SiP, two-dimensional crystal by HSE06 → electron affinity 4.30 eV
PbCN₂ in Pnma, two-dimensional crystal, 2 layers by r²SCAN+rVV10 → calculated band gap 2.21 eV
Ba₄Ti₃O₁₀ in Fmm2, H_{O} (site 2 of 4), 1 in 20 by HSE06 (remark: doubtful) → calculated widest gap near the Fermi level 2.657 eV, net spin moment of the cell 0.500 μB, largest spin moment on one atom 0.106 μB
YAu3Ga2 in P-1, neutral Ga vacancy (next to 5 Au), 24-atom cell by HSE06 → density of states within about 0.4 eV of the Fermi level 0.327 states/eV per atom
Ga₄Al₂N₃As₂P in R3 by SevenNet-l3i5 (machine-learned potential) → volume 16.3 Å³/atom
Bi₂Te₂Se in P2₁/m by HSE06 → lattice constant a 6.425 Å, lattice constant b 4.358 Å, lattice constant c 12.24 Å, density 7.417 g/cm³, mean distance to the nearest neighbour 2.887 Å, β of the conventional cell 100.8 ° [experiment: Bi2Te2Se (kawazulite, R-3m): density 8.08 g/cm³ (calculated from X-ray cell)]
Cu2P, (111) film, about 12 Å thick by HISS+SOC → density of states within about 0.2 eV of the Fermi level 0.317 states/eV per atom
Co2FeSi in Fm-3m, Rh substituting for Fe, 1 in 8 by HSE06 → density of states within about 0.4 eV of the Fermi level 0.124 states/eV per atom, spin polarisation near the Fermi level 80.05 %, largest spin moment on one atom 3.320 μB
InGa₂N₂As in Imm2, (100) surface plane, 5.2 Å film by MS-B86bl → density of states within about 0.2 eV of the Fermi level 0.094 states/eV per atom
HfSn2S2Se4 in C2/m, sheet, 1 layer by rVV10 → cleavage energy 0.35 J/m2
Ni5AuSn2 in Ama2, neutral Sn-on-Au antisite, 48-atom cell, from the pure elements by HSE06 (remark: doubtful: it includes the strain energy of another functional's geometry) → formation energy 0.07 eV
ZrTi₂PtSi₄ in Pm by PBEsol → lattice constant a 4.943 Å, lattice constant b 3.710 Å, lattice constant c 6.698 Å
CaMg₅Pt₆ in Cmmm, (010) surface plane, 19.1 Å film by PBEsol → density of states within about 0.2 eV of the Fermi level 0.301 states/eV per atom
Li₂AuSn₂ in I4₁/amd, (001) surface plane, 9.8 Å film by PBEsol → calculated band gap 0.00 eV
HfGe₂ in C2/c, As_{Ge} (6-fold site), 1 in 20 by r²SCAN → lattice constant a 3.794 Å, lattice constant b 15.06 Å, lattice constant c 3.750 Å, mean distance from the doped site to its 6 nearest neighbours 2.724 Å, change in volume per atom 0.344 %
Ba3PtAs4 in Immm, neutral Ba vacancy (8-fold site), 40-atom cell by r²SCAN → mean outward shift of the defect site's first shell of neighbours 0.058 Å, largest shift of a host atom 0.288 Å